NH-functionalized TiN(111) with all sites of the next N plane taken by NH, reaction N-H* + MoCl5 → N-MoCl4* + HCl, 0.93 nm² cell, gas at 10 Pa
functional: transition-state theory on optB88-vdW//r²SCAN+rVV10
remark: r2SCAN+rVV10 missed its lab check on sticking probabilities; a lower path may exist; crowded by its periodic images; the adsorbed molecule is an ion
Arrhenius activation energy E_a with the adsorbed state as initial state, T = 250 °C: 1.45 eV
log10 of the rate constant from the adsorbed state in s⁻¹ at 250 °C: -2.2

methylated amorphous SiO2 with 2.8 Si-CH3/nm² and 1.4 OH/nm² (model of SiOCH), benzaldehyde adsorbed, 1.45 nm² cell, gas at 10 Pa
functional: transition-state theory on HSE06-D3(BJ)//r²SCAN+rVV10
remark: not checked against measurements; a lower, reacted state exists; one patch of a glass that a learned potential made; the slab may have a lower form
log10 of the equilibrium fractional coverage by the intact molecule at 250 °C, ignoring reactions: -5.5

La-doped tetragonal (P42/nmc) Hf0.5Zr0.5O2 with La on 18.8% of cation sites and compensating vacancies on 4.69% of O sites, stress-free, one quasi-random Hf13Zr13La6O61 cell
functional: HSE
remark: not checked against measurements; the tetragonal cell is distorted, and is tetragonal only on average; nearer to cubic than to tetragonal
one third of the trace of the optical dielectric tensor: 4.45

Mo on Ru's site in amorphous Ru50Zr50, mean over sites
functional: RPBE on r²SCAN geometries
remark: not checked against measurements; a learned potential made the glass
E_sub (vs. bulk Mo and bulk Ru): 1.20 eV

O substituting for N in a stack of amorphous Al2O3 sandwiched between TiN(001) electrodes, 4.2 Å inside the electrode from interface 1, at a site bonded to 6 Ti, 8.6×10¹³ per cm²
functional: LAK
remark: one site in one model
Bader charge of the O atom: -1.48 e

β-phase Ga2O3 (C2/m) at a doping level of 1.6×10²¹ cm⁻³ (B substituting for 4.17% of the Ga atoms), periodic array of neutral dopants, site beside 4 O, at the undoped r2SCAN lattice, site symmetry m, no spin-orbit coupling
functional: HSE06 on r²SCAN geometries
remark: not checked against measurements; another form is close in energy, and other methods may prefer it
free carriers per dopant in the host bands: 0.00

an isolated pair of neutral Na and Ba atoms, lowest electronic state found, classical scattering by the repulsive part of the potential, by centre-of-mass energy
functional: scalar-relativistic r²SCAN
remark: not checked against measurements
momentum transfer cross-section σ_mt at a collision energy of 100 eV: 3.98 Å²
momentum transfer cross-section σ_mt at a collision energy of 300 eV: 2.25 Å²
momentum transfer cross-section σ_mt at a collision energy of 1000 eV: 1.13 Å²
momentum transfer cross-section σ_mt at a collision energy of 3000 eV: 0.528 Å²

c-BAs, H interstitial defect (H_i), neutral, 1 unpaired electron
functional: r²SCAN + T-matrix and Boltzmann transport
remark: this method missed its lab check; leaves out scattering by the defect's spin or reorientation; rough, as an atom is too loosely held to be harmonic
300 K lattice thermal conductivity at a defect density of 1E17 cm-3: 1430 W/m-K
phonon thermal conductivity at room temperature and a defect density of 1 × 10¹⁸ cm⁻³: 1270 W/m-K
lattice thermal conductivity at room temperature for a defect concentration of 1 × 10¹⁹ cm⁻³: 673 W/m-K
lattice thermal conductivity at room temperature for a defect concentration of 1 × 10²⁰ cm⁻³: 195 W/m-K
lattice thermal conductivity at room temperature for a defect concentration of 1 × 10²¹ cm⁻³: 65.0 W/m-K

H at the coincidence interface of Ru(0001) with Ti-terminated TiN(111), one solute atom per 1.01 nm², matched at 16:13 surface cells, rotated by 13.9°, TiN strained by 0.3% and 0.3%
functional: r²SCAN
remark: not checked against measurements; an idealized interface, with no sites tried inside the TiN; the conductor would break within itself first
bulk-to-free-surface segregation energy of an interstitial solute in ruthenium, onto the Ru fracture surface (negative ⇒ segregation favoured): -0.97 eV

SiH4 on Br/Mo(110) at an Br precoverage of 6.2 atoms/nm², 1.12 nm² cell
functional: rev-vdW-DF2
remark: an adsorbed state may be short-lived; it may split as it lands
smallest bond length between Si of the adsorbate and Mo of the surface: 2.48 Å
smallest bond length between H of the adsorbate and Mo of the surface: 1.81 Å
longest Si-H bond length in the adsorbate: 1.77 Å

InGaZnO4 in a low-density amorphous state at 5.24 g/cm³, In atom (bonded to 6 O; 3.85 Å from the defect) at an O vacancy holding two H (charge +2; as one H on metal and a hydroxyl; the missing O was bonded to 2 In and 1 Ga; nearest metals Ga at 1.8 Å, In at 2.3 Å, In at 2.4 Å, Ga at 3.2 Å and In at 3.4 Å)
functional: HSE06 on r²SCAN geometries
remark: such values missed their lab check, which had only other elements; a learned potential made the glass
¹¹⁵In NMR quadrupolar coupling parameter C_Q: 186 MHz

pristine Si(001)(2×1), band of the Si-C stretch of CH3 bonded to Si (mixed with the wag of SiH2 bonded to C and Ge; one mode per cell) at the reacting site after the step SiH3CH3(g) → SiH2CH3* + H* (at neighbouring atoms of two dimers in one row (bare Si and bare Ge)), 2.4 nm² cell
functional: GGA-PBEsol
remark: not checked against measurements; the product may have lower forms
per-cell infrared absorption intensity for light polarized normal to the surface: 5.9 km/mol

Hf vacancy defect on the CrB-type HfAl(001) surface terminated by both Al and Hf atoms, ideal cut
functional: RPBE + transition-state theory with r²SCAN vibrations
remark: the same calculation in r2SCAN missed its lab check on pure metals' adatoms; its lowest form is Al vacancy plus Al on Hf's site; this ideal face wouldn't be stable in equilibrium
log10 of the surface-defect hopping diffusivity in cm²/s at 300 °C, parallel to [100]: -14.8
log10 [δ_sD_s (cm³/s)] along [100], 100 °C, stoichiometric compound: -38.8
log10 [δ_sD_s (cm³/s)] along [100], 300 °C, stoichiometric compound: -28.3
log10 [δ_sD_s (cm³/s)] along [100], 400 °C, stoichiometric compound: -25.4

gaseous GaBr3(py), name: tribromo(pyridine)gallium
functional: binary-encounter-Bethe (BEB) theory on Hartree-Fock orbitals with an ωB97M-V threshold
remark: not checked against measurements
electron collisional ionisation rate coefficient in a Maxwellian plasma with kT_e = 2 eV: 7.4e-16 m³/s
electron collisional ionisation rate coefficient in a Maxwellian plasma with kT_e = 3 eV: 6.1e-15 m³/s
electron collisional ionisation rate coefficient in a Maxwellian plasma with kT_e = 5 eV: 3.8e-14 m³/s
electron collisional ionisation rate coefficient in a Maxwellian plasma with kT_e = 10 eV: 1.9e-13 m³/s

NiAl (110) surface, no adsorbates, etch step SF6(g) → 2 F (each on 1 Al) + SF4 (on 1 Ni), where the SF4 is held only through its F, with no bond from its S to the surface (SF6 breaking its S-F bond), 0.92 nm² cell
functional: transition-state theory on r²SCAN+rVV10
remark: not checked against measurements; a structure isn't fully relaxed
log10 of the rate per vacant site in s⁻¹ for barrier crossing from the gas phase, 1 Torr and 25 °C: 0.3
log10 of the rate per vacant site in s⁻¹ for barrier crossing from the gas phase, 1 Torr and 250 °C: 1.8
log10 of the rate per vacant site in s⁻¹ for barrier crossing from the gas phase, 1 Torr and 600 °C: 2.8
lg(k/s⁻¹) at 25 °C, reactant already adsorbed: 7.6
lg(k/s⁻¹) at 250 °C, reactant already adsorbed: 10.2

fluorite-type CoSi2 (Fm-3m)
functional: GGA-PBEsol
remark: not checked against measurements
squared intraband plasma frequency in energy units, ħ²ω_p²: 41.8 eV²